DFT results

According to r2SCAN-D4//PBE0-D3(BJ), the gas-phase reaction Fe(CO)4(PF3) → Fe(CO)4 + PF3 (remark: this method missed its lab check; a ground state's spin is unsure) has a DH_298 (bond dissociation enthalpy) of 170.3 kJ/mol.
According to ωB97M-V without VV10//ωB97X-D3(BJ), gaseous W(OMe)2 (name: dimethoxotungsten) (remark: a ground state's spin is unsure) has a dipole moment of 0.01 D.
At the rev-vdW-DF2 level, atomic H adsorbed on Al-terminated θ-CuAl2(001) precovered with 10.9 O per nm² (A = 1.46 nm²) (remark: this method missed its lab check on clean surfaces; the surface itself rearranges; the layer has a lower arrangement that the search missed; may include a further rebuilding of the surface) shows an E_form (ref. H2(g)) of -0.31 eV and a change in adsorbate binding energy from the clean surface (positive = weakened, negative = strengthened) of -0.21 eV.
At the r2SCAN+rVV10 level, a surface Ti atom (bonded to 5 N, and to O of the adsorbate; 0.1 Å above the adsorbate-free surface's top heavy atom) beside intact adsorbed NO on clean (100)-oriented TiN surface (adsorption density 0.86 nm⁻²) shows a d_min(Ti–N) of 2.14 angstrom, a length of the longest titanium–nitrogen bond of 2.27 angstrom and a distance from surface Ti to the bonded O atom of the adsorbate of 1.95 angstrom.
According to HSE06 on r2SCAN+rVV10 geometries, polar orthorhombic (Pca21) ZrO2 with Pb on 3.12% of the cation sites and compensating vacancies on 1.56% of the O sites (0 GPa, Zr31PbO63 quasirandom supercell, single configuration) (remark: not checked against measurements) has a calculated bandgap energy (counting any defect levels) of 4.2 eV.
At the ωB97M-V//ωB97X-D3(BJ) level, the gas-phase ligand exchange Pt(CH2CHCH2)2 + AlCl3 → Pt(CH2CHCH2)Cl + Al(CH2CHCH2)Cl2 shows an Eckart tunneling correction factor for the highest transition state at 100 °C of 1, an Eckart tunneling correction factor for the highest transition state at 200 °C of 1, an Eckart tunneling correction factor for the highest transition state at 300 °C of 1 and an Eckart tunneling correction factor for the highest transition state at 400 °C of 1.
At the HSE06 level, the C_i defect in cubic aluminum arsenide (chemical potentials referenced to the elemental phases) (remark: a lower state may be missing; not checked against measurements) shows an E_form (E_F at midgap) of 4.67 eV, a stable charge state q at midgap E_F of 0.00 e, an energy of formation for net charge +1 with the electron chemical potential at the VBM of 4.10 eV, an energy of formation for net charge 0 with the electron chemical potential at the VBM of 4.67 eV, an energy of formation for net charge -1 with the electron chemical potential at the VBM of 6.04 eV and an energy of formation for net charge -2 with the electron chemical potential at the VBM of 7.76 eV.
According to HSE06, a nearest-neighbor Al_Si–Cr_i pair in diamond cubic silicon (charge 0, spin 5/2, about C3v symmetry, nucleus: Si with 4 Si at 2.36 Å, 4.53 Å from the atom with the most spin, mean of 3 alike) (remark: the isotropic part lacks core polarization) has a ²⁹Si isotropic hyperfine coupling constant of -2.63 MHz and an A_dip(²⁹Si) (A∥ = A_iso + 2A_dip) of -0.19 MHz.
At the ωB97M-V//r2SCAN+rVV10 level, the reaction [C2H3O2]* + Hf(MeCp)2Me(OMe) → Me* + [C2H3O2]Hf(MeCp)2(OMe) (Hf(MeCp)2Me(OMe) = methoxo(methyl)bis(methylcyclopentadienyl)hafnium) at a full inhibitor layer of acetic acid (bound by AcOH + NH2* → C2H3O2* + NH3; 4.3 per nm²) on amorphous Si3N4 with surface densities of 4.3 NH2 and 4.3 NH per nm² (supercell area of 1.16 nm²) (remark: not checked against measurements; its edge-sharing tetrahedra may be unusually reactive; one patch of a glass that a learned potential made; the slab has a lower form) shows a reaction energy from the separated reactants to the adsorbed products of -0.56 eV.
At the scalar-relativistic r2SCAN level, an isolated neutral Xe–Ir atom pair (most stable electronic state found) shows an energy separation of the two lowest-lying electronic configurations found at an internuclear distance of 0.4 Å of 0.62 eV, an energy separation of the two lowest-lying electronic configurations found at an internuclear distance of 0.5 Å of 0.82 eV, an energy separation of the two lowest-lying electronic configurations found at an internuclear distance of 0.6 Å of 0.02 eV, an energy separation of the two lowest-lying electronic configurations found at an internuclear distance of 0.7 Å of 0.20 eV, an energy separation of the two lowest-lying electronic configurations found at an internuclear distance of 0.8 Å of 0.28 eV and an energy separation of the two lowest-lying electronic configurations found at an internuclear distance of 0.9 Å of 0.82 eV.
At the r2SCAN+rVV10 level, S-covered Al(110) at a coverage of 13.3 S atoms/nm², starting from the clean surface (cell area 0.90 nm²) (remark: a rebuilt layer, which a real surface needn't reach) shows an average Bader charge, before surface modification, on surface Al atoms that receive 1 added S of 0.07 e, an average Bader charge on surface Al atoms with 1 added S, after surface modification of 0.43 e, a ⟨d(Al–Al)⟩ of the intact back bonds before modification for surface Al bonded to 1 of the added S atoms of 2.834 angstrom and an average backbond length to Al after the modification for surface Al bound to 1 of the added S (intact backbonds only) of 2.857 angstrom.
At the RPBE//r2SCAN+rVV10 level, the etch step *InF + *O + HF(g) + H2O(g) → *InF-F + *O-H + H2O(g) (HF splitting its H-F bond over InF and O, with H2O as the proton's relay) on fluorinated bixbyite In2O3(111) surface with 3.4 bridging F/nm² (at a site with one In that starts bonded to O at 2.15, O at 2.16, O at 2.20, O at 2.25, O at 2.27 and F at 2.28 Å, 1.78 nm² cell) (remark: not checked against measurements) shows a co-adsorption energy of the two reactant molecules (negative if bound) of -1.11 eV.
According to r2SCAN with semicore states, an O atom (bonded to 2 In, 1 Ga and 1 Zn at 1.85 to 2.46 Å) in non-crystalline In–Ga–Zn oxide with [In]:[Ga]:[Zn] = 2:1:1 (quenched structure 6, no defects) (remark: such values missed their lab check; a learned potential made the glass) has a ¹⁷O NMR quadrupolar coupling parameter C_Q of -2.06 MHz.
At the ωB97M-V//ωB97X-D3(BJ) level, the unimolecular gas-phase decomposition of CoCl2(NH3) to CoCl2 + NH3 (remark: not checked against measurements) shows a bond dissociation energy at 0 K of 1.07 eV.
According to transition-state theory on optB88-vdW//r2SCAN+rVV10, bis(ethylcyclopentadienyl)ruthenium adsorbed on a full inhibitor layer of trimethoxy(phenyl)silane (bound by SiPh(OMe)3 + H* → SiC8H11O2* + CH4O; 2.1 per nm²), less one molecule per cell, on amorphous SiO2 with 4.1 OH per nm² (1.45 nm² cell) (remark: not checked against measurements; one patch of a glass that a learned potential made; the reference layer relaxed to a lower form; the slab has a lower form; with estimated vibrations) has an Arrhenius desorption activation energy of the intact molecule at 250 °C of 1.16 eV, a log10(k_des/s⁻¹) for molecular desorption at 150 °C of 4.4, a log10(k_des/s⁻¹) for molecular desorption at 250 °C of 7.1 and a log10(k_des/s⁻¹) for molecular desorption at 350 °C of 8.8.
According to ωB97M-V//ωB97X-D3(BJ), the AlH⁺ + SiH3 dissociation channel of isolated AlH(SiH3)⁺ (remark: not checked against measurements) has a 0 K dissociation energy of 3.11 eV.
At the r²SCAN level, the 24 In atoms in amorphous InGaZnO4 of low density (5.24 g/cm³) (defect-free, quenched sample 2) (remark: such values missed their lab check, which had only other elements; a learned potential made the glass) shows a mean absolute C_Q(¹¹⁵In) (all sites) of 208 MHz, an average absolute nuclear quadrupole coupling constant (C_Q) of ¹¹⁵In for the 3 sites with 4-fold oxygen coordination of 306 MHz, an average absolute nuclear quadrupole coupling constant (C_Q) of ¹¹⁵In for the 13 sites with 5-fold oxygen coordination of 222 MHz and an average absolute nuclear quadrupole coupling constant (C_Q) of ¹¹⁵In for the 7 sites with 6-fold oxygen coordination of 146 MHz.
According to rev-vdW-DF2, B_Ru in Ru(10-11) (site depth 4.4 Å) (remark: this method missed its lab check on pure metals) has a ΔE_sub (B from BH3(g) − 3/2 H2(g), Ru to Ru(s)) of 0.87 eV.
According to ωB97X-D3(BJ), gaseous MgMe(NH2)⁻ (doublet, anion of: amido(methyl)magnesium) (remark: the ion is at best metastable) has a ZPE correction of 1.551 eV, a lowest normal-mode frequency (harmonic) of 42 cm-1 and a maximum harmonic wavenumber ν̃_max of 3633 cm-1.
At the one-shot HSE06 on r2SCAN+rVV10 orbitals and geometries level, a substrate-free Hf0.5Zr0.5O2 film 5 cation layers thick, cut parallel to the (101) plane of the monoclinic P21/c crystal (bare, with alternating planes of hafnium and zirconium) (remark: not checked against measurements) shows a specific surface energy (mean of both faces) of 1.6 J m-2 and an E_rel (reference: bulk monoclinic P21/c) of 820.2 meV per cation.
At the DLPNO-CCSD(T)/CBS//B3LYP-D4 plus ωB97M-V/SMD solvation level, H3PO4-mediated Si–N bond cleavage in the SiF3-NHSiH3 cluster model of SiN_x in water (3 additional explicit water molecules, 1 M etchant, associative mechanism) (remark: this method missed its lab check; ωB97M-V's Si-N barriers are far below those from measured etch rates) shows a Gibbs free energy of activation ΔG‡ at 25 °C for the greatest climb from the reactants or any previously reached minimum of 43.4 kJ/mol and a log10 of the per-bond transition state theory rate in s⁻¹ at 25 °C in 1 M etchant of 5.2.
According to r2SCAN+rVV10+SOC, C at the Se site of monolayer SnSe in its puckered, phosphorene-type phase (free-standing) (remark: one charge is never the lowest in HSE06 (negative U); an unsure charge correction; such values missed their lab check) has a (−/2−) CTL above the VBM of 0.85 eV, a (−/2−) CTL below the CBM of 0.45 eV and a vacuum-aligned ε(-1/-2) of -3.79 eV.
At the ωB97M-V//ωB97X-D3(BJ) level, the gas-phase dissociation CFCl2I → CCl2I + F (remark: not checked against measurements) shows a bond dissociation energy at 0 K of 4.45 eV.
According to r²SCAN, F at the Σ3 symmetric tilt boundary with (112) boundary plane and [1-10] tilt axis in fcc Ir (most energetically favourable interstice, solute density of one atom per 0.72 nm²) (remark: this method missed its lab check) has a segregation energy ΔE_seg from a bulk Ir substitutional site (negative if bound) of -0.27 eV.